Compound & Functional & Result \\
\hline
LaOCl on ZrNBr & r2SCAN+rVV10 with HSE06 band edges & CBO (LaOCl relative to ZrNBr) 2.27 eV \\
2D heterostructure In2Se3-oct/arsenene & r2SCAN+rVV10 with HSE06 band edges & CBO (In2Se3-oct relative to arsenene) -1.61 eV \\